| Compound | Case | Theory | Remark | Result |
|---|---|---|---|---|
| oxygen vacancy in amorphous In2O3 | averaged over samples | HSE06 (relaxed in HSE06) + transition-state theory with r2SCAN prefactors | a learned potential made the glass; not checked against measurements; some of HISS's saddles weren't converged | log10 D (cm²/s) at 100 °C, q = +2 -17.3; log10 D (cm²/s) at 200 °C, q = +2 -13.8 |
| H interstitial in an amorphous Sn-Zn mixed oxide (Sn:Zn = 1:1 by moles of metal) | model 6 (155 atoms/cell) | r2SCAN + transition-state theory | a learned potential made the glass; the activation energy is too high, to judge by measurements on In-Ga-Zn oxides | log10 D (cm²/s) at 100 °C, q = +1 -16.3; log10 D (cm²/s) at 200 °C, q = +1 -13.1; log10 D (cm²/s) at 300 °C, q = +1 -11.1; log10 D (cm²/s) at 400 °C, q = +1 -9.7 |
| H interstitial in an amorphous In-Ga mixed oxide (In:Ga = 2:1 by moles of metal) | averaged over samples | DD-PBE0 + transition-state theory with r2SCAN prefactors | a learned potential made the glass; the activation energy is too high, to judge by measurements | log10 D (cm²/s) at 100 °C, q = +1 -18.6 |
| H interstitial in an amorphous Ga-Zn mixed oxide (Ga:Zn = 1:1 by moles of metal) | model 5 (162 atoms/cell) | HSE06 (relaxed in HSE06) + transition-state theory with r2SCAN prefactors | a learned potential made the glass; the activation energy is too high, to judge by measurements | log10 of the effective defect diffusivity in cm²/s at 100 °C, Fermi level at the conduction band minimum, including trapping at charge -1 -15.0; log10 of the effective defect diffusivity in cm²/s at 200 °C, Fermi level at the conduction band minimum, including trapping at charge -1 -12.2 |
| H interstitial in an amorphous In-Ga mixed oxide (In:Ga = 1:2 by moles of metal) | averaged over samples | HISS + transition-state theory with r2SCAN prefactors | a learned potential made the glass; the activation energy is too high, to judge by measurements | log10 of the effective defect diffusivity in cm²/s at 100 °C, Fermi level at the conduction band minimum, including trapping at charge -1 -20.3; log10 of the effective defect diffusivity in cm²/s at 200 °C, Fermi level at the conduction band minimum, including trapping at charge -1 -16.3; log10 of the effective defect diffusivity in cm²/s at 300 °C, Fermi level at the conduction band minimum, including trapping at charge -1 -13.7; log10 of the effective defect diffusivity in cm²/s at 400 °C, Fermi level at the conduction band minimum, including trapping at charge -1 -11.8 |
| H interstitial in an amorphous Sn-Zn mixed oxide (Sn:Zn = 1:2 by moles of metal) | model 5 (154 atoms/cell) | r2SCAN + transition-state theory | a learned potential made the glass; the activation energy is too high, to judge by measurements on In-Ga-Zn oxides | log10 of the effective defect diffusivity in cm²/s at 100 °C, Fermi level at the conduction band minimum, including trapping at charge -1 -14.7; log10 of the effective defect diffusivity in cm²/s at 200 °C, Fermi level at the conduction band minimum, including trapping at charge -1 -11.9; log10 of the effective defect diffusivity in cm²/s at 300 °C, Fermi level at the conduction band minimum, including trapping at charge -1 -10.1; log10 of the effective defect diffusivity in cm²/s at 400 °C, Fermi level at the conduction band minimum, including trapping at charge -1 -8.9 |
| H_i in a-In-Ga-Zn-O (In:Ga:Zn = 5:1:3) | averaged over samples | HISS + transition-state theory with r2SCAN prefactors | a learned potential made the glass; the activation energy is too high, to judge by measurements | log10 of the effective defect diffusivity in cm²/s at 100 °C, Fermi level at the conduction band minimum, including trapping at charge -1 -20.0; log10 of the effective defect diffusivity in cm²/s at 200 °C, Fermi level at the conduction band minimum, including trapping at charge -1 -16.0; log10 of the effective defect diffusivity in cm²/s at 300 °C, Fermi level at the conduction band minimum, including trapping at charge -1 -13.4; log10 of the effective defect diffusivity in cm²/s at 400 °C, Fermi level at the conduction band minimum, including trapping at charge -1 -11.6 |
| H_i in a-In-Sn-Zn-O (In:Sn:Zn = 1:1:1) | model 4 (150 atoms/cell) | r2SCAN + transition-state theory | a learned potential made the glass; the activation energy is too high, to judge by measurements on In-Ga-Zn oxides | log10 D (cm²/s) at 100 °C, q = +1 -17.8; log10 D (cm²/s) at 200 °C, q = +1 -14.3; log10 D (cm²/s) at 300 °C, q = +1 -12.1; log10 D (cm²/s) at 400 °C, q = +1 -10.5 |
| H interstitial in an amorphous In-Si mixed oxide (In:Si = 5:1 by moles of metal) | model 4 (155 atoms/cell) | HISS + transition-state theory with r2SCAN prefactors | a learned potential made the glass; the activation energy is too high, to judge by measurements on In-Ga-Zn oxides | log10 D (cm²/s) at 100 °C, q = +1 -19.7; log10 D (cm²/s) at 200 °C, q = +1 -15.8; log10 D (cm²/s) at 300 °C, q = +1 -13.2; log10 D (cm²/s) at 400 °C, q = +1 -11.4 |
| H_i in a-In-Ga-Zn-O (In:Ga:Zn = 10:1:1) | model 5 (177 atoms/cell) | r2SCAN + transition-state theory | a learned potential made the glass; the activation energy is too high, to judge by measurements | log10 D (cm²/s) at 100 °C, q = +1 -16.3; log10 D (cm²/s) at 200 °C, q = +1 -13.1; log10 D (cm²/s) at 300 °C, q = +1 -11.1; log10 D (cm²/s) at 400 °C, q = +1 -9.7 |
| H_i in a-In-Ga-Zn-O (In:Ga:Zn = 2:1:2) | model 2 (161 atoms/cell) | DD-PBE0 + transition-state theory with r2SCAN prefactors | a learned potential made the glass; the activation energy is too high, to judge by measurements | log10 D (cm²/s) at 100 °C, q = +1 -20.7; log10 D (cm²/s) at 200 °C, q = +1 -16.5; log10 D (cm²/s) at 300 °C, q = +1 -13.7; log10 D (cm²/s) at 400 °C, q = +1 -11.7 |
| H_i in a-In-Ga-Zn-O (In:Ga:Zn = 3:1:1) | model 7 (168 atoms/cell) | HSE06 (relaxed in HSE06) + transition-state theory with r2SCAN prefactors | a learned potential made the glass; the activation energy is too high, to judge by measurements | log10 D (cm²/s) at 100 °C, q = +1 -17.3; log10 D (cm²/s) at 200 °C, q = +1 -13.8; log10 D (cm²/s) at 300 °C, q = +1 -11.6 |
| interstitial H in amorphous In-Si-Zn oxide (In:Si:Zn = 3:1:2) | 145-atom sample no. 3 | HSE06 + transition-state theory with r2SCAN prefactors | a learned potential made the glass; the activation energy is too high, to judge by measurements on In-Ga-Zn oxides | log10 D (cm²/s) at 100 °C, q = +1 -17.1; log10 D (cm²/s) at 200 °C, q = +1 -13.9; log10 D (cm²/s) at 300 °C, q = +1 -11.8; log10 D (cm²/s) at 400 °C, q = +1 -10.3 |
| H interstitial in an amorphous In-Ge mixed oxide (In:Ge = 5:1 by moles of metal) | model 4 (155 atoms/cell) | HSE06 + transition-state theory with r2SCAN prefactors | a learned potential made the glass; the activation energy is too high, to judge by measurements on In-Ga-Zn oxides | log10 D (cm²/s) at 100 °C, q = +1 -16.9; log10 D (cm²/s) at 200 °C, q = +1 -13.7; log10 D (cm²/s) at 300 °C, q = +1 -11.7; log10 D (cm²/s) at 400 °C, q = +1 -10.2 |
| H interstitial in an amorphous Ga-Zn mixed oxide (Ga:Zn = 2:1 by moles of metal) | averaged over samples | HSE06 (relaxed in HSE06) + transition-state theory with r2SCAN prefactors | a learned potential made the glass; the activation energy is too high, to judge by measurements | log10 D (cm²/s) at 100 °C, q = +1 -17.5 |
| O vacancy in amorphous In–Ga–O with a cation ratio In:Ga of 1:1 | model 1 (180 atoms/cell) | HSE06 (relaxed in HSE06) + transition-state theory with r2SCAN prefactors | a learned potential made the glass; not checked against measurements | log10 D (cm²/s) at 100 °C, q = +2 -21.0; log10 D (cm²/s) at 200 °C, q = +2 -16.9 |
| hydrogen interstitial (H_i) in low-density amorphous InGaZnO4, density 5.53 g/cc | model 2 (168 atoms/cell) | HISS + transition-state theory with r2SCAN prefactors | a learned potential made the glass; the activation energy is too high, to judge by measurements | log10 D (cm²/s) at 100 °C, q = +1 -18.1; log10 D (cm²/s) at 200 °C, q = +1 -14.5; log10 D (cm²/s) at 300 °C, q = +1 -12.3; log10 D (cm²/s) at 400 °C, q = +1 -10.7 |
| O vacancy in amorphous Ga–Zn–O with a cation ratio Ga:Zn of 1:5 | model 1 (150 atoms/cell) | HSE06 + transition-state theory with r2SCAN prefactors | a learned potential made the glass; not checked against measurements | log10 of the effective defect diffusivity in cm²/s at 100 °C, Fermi level at the conduction band minimum, including trapping at charge 0 -20.9; log10 of the effective defect diffusivity in cm²/s at 200 °C, Fermi level at the conduction band minimum, including trapping at charge 0 -16.7; log10 of the effective defect diffusivity in cm²/s at 300 °C, Fermi level at the conduction band minimum, including trapping at charge 0 -14.1; log10 of the effective defect diffusivity in cm²/s at 400 °C, Fermi level at the conduction band minimum, including trapping at charge 0 -12.2 |
| interstitial H in amorphous In-Ti oxide (In:Ti = 5:1) | 155-atom sample no. 5 | r2SCAN + transition-state theory | a learned potential made the glass; the activation energy is too high, to judge by measurements on In-Ga-Zn oxides | log10 D (cm²/s) at 100 °C, q = +1 -18.5; log10 D (cm²/s) at 200 °C, q = +1 -14.8; log10 D (cm²/s) at 300 °C, q = +1 -12.3; log10 D (cm²/s) at 400 °C, q = +1 -10.6 |